First-principles data

crystal	space group	functional	result
Ca₂P₂Se₆	P2₁/c, No. 14	r²SCAN	phonon cutoff frequency 485 cm^-1; phonon band center 185 cm^-1; Debye temperature ΘD based on the mean phonon frequency ⟨ω⟩ 354 K; largest phonon band gap 137 cm^-1; zero-point energy (ZPE) 34.3 meV per atom; constant-volume specific heat capacity at 298 K 0.370 J g⁻¹ K⁻¹
beta-CsBiS₂	-	r²SCAN+rVV10	phonon cutoff frequency 326 cm^-1; highest long-wavelength LO phonon frequency ωLO 326 cm^-1; phonon band center 127 cm^-1; Debye temperature ΘD based on the mean phonon frequency ⟨ω⟩ 243 K; largest phonon band gap 19 cm^-1; zero-point energy (ZPE) 23.6 meV per atom
C₁₀H₁₂Br₂CuN₄O₂	P1̄, No. 2	r²SCAN+rVV10	phonon cutoff frequency 3218 cm^-1; highest long-wavelength LO phonon frequency ωLO 3218 cm^-1; phonon band center 1062 cm^-1; Debye temperature ΘD based on the mean phonon frequency ⟨ω⟩ 2037 K; largest phonon band gap 1412 cm^-1; zero-point energy (ZPE) 197.4 meV per atom
MgCoF₆	R3̄, No. 148	r²SCAN+U	phonon cutoff frequency 711 cm^-1; highest long-wavelength LO phonon frequency ωLO 711 cm^-1; phonon band center 341 cm^-1; Debye temperature ΘD based on the mean phonon frequency ⟨ω⟩ 654 K; largest phonon band gap 48 cm^-1; zero-point energy (ZPE) 63.4 meV per atom
BaAu₂GeSe₃S	P1, No. 1	r²SCAN+rVV10	phonon cutoff frequency 368 cm^-1; highest long-wavelength LO phonon frequency ωLO 368 cm^-1; phonon band center 138 cm^-1; Debye temperature ΘD based on the mean phonon frequency ⟨ω⟩ 265 K; largest phonon band gap 41 cm^-1; zero-point energy (ZPE) 25.7 meV per atom
Mg2InTaO6	R3	r²SCAN	phonon cutoff frequency 783 cm^-1; highest long-wavelength LO phonon frequency ωLO 781 cm^-1; phonon band center 372 cm^-1; Debye temperature ΘD based on the mean phonon frequency ⟨ω⟩ 713 K; largest phonon band gap 79 cm^-1; zero-point energy (ZPE) 69.1 meV per atom
LuBiO₄	C2/c, No. 15	r²SCAN	phonon cutoff frequency 663 cm^-1; phonon band center 321 cm^-1; Debye temperature ΘD based on the mean phonon frequency ⟨ω⟩ 616 K; largest phonon band gap 0 cm^-1; zero-point energy (ZPE) 59.7 meV per atom; constant-volume specific heat capacity at 298 K 0.266 J g⁻¹ K⁻¹
CsHIF₇	P1̄, No. 2	r²SCAN	phonon cutoff frequency 2661 cm^-1; highest long-wavelength LO phonon frequency ωLO 2660 cm^-1; phonon band center 365 cm^-1; Debye temperature ΘD based on the mean phonon frequency ⟨ω⟩ 699 K; largest phonon band gap 1480 cm^-1; zero-point energy (ZPE) 67.8 meV per atom